Computed values

crystal; method; remark; result
amorphous Si0.22Se0.78; r2SCAN+rVV10; a learned potential made the glass; "dielectric constant (electronic part) 5.19; static dielectric constant 6.27"
amorphous Si0.58Sr0.17B0.15Al0.1O1.705; r2SCAN with HSE06's shift; a learned potential made the glass; "calculated Tauc gap 6.824 eV; index of refraction at 633 nm 1.533"